WC predicts that Hf3BN2 in Immm (-1.5% biaxial strain in the (001) plane) has a density of states N(E) averaged over approximately EF ± 0.2 eV of 0.244 states/eV per atom.